Calculated properties

| Formula | Symmetry | Theory | Result |
|---|---|---|---|
| tetragonal Co2 La1 Se2 | I4/mmm, tetragonal | r²SCAN | magnetization M 0.00 μB per atom |
| monoclinic Cs3 Sb4 Sn1 Ta1 | P21, monoclinic | r²SCAN | calculated E_gap 0.73 eV |
| triclinic Ag1 Au1 F5 | P-1, triclinic | r²SCAN | magnetization M 0.00 μB per atom |
| cubic Cl6 Cs2 Hg1 Mn1 | Fm-3m, cubic | r²SCAN+rVV10 | largest atom-resolved magnetic moment 4.34 μB; saturation magnetization 0.00 T; energetic preference for ferromagnetism over the lowest-lying alternative ordering -39 meV per magnetic atom |